Calculated properties

Within LDA, trigonal Sc<sub>2</sub>Ge<sub>2</sub>Te<sub>5</sub> (P-3m1) is found to have a calculated E<sub>g</sub> of 0.59 eV.
trigonal InBP<sub>2</sub> (P-3m1) was studied in revTPSS, where its calculated E<sub>g</sub> equals 0.00 eV.
orthorhombic InGaPBi (Pmm2) was studied in LDA, where its calculated E<sub>g</sub> equals 0.00 eV.
hexagonal ZrBeSi (P6<sub>3</sub>/mmc) (under biaxial strain of -3% in the (11-20) plane) was studied in PBEsol, where its calculated E<sub>g</sub> equals 0.00 eV.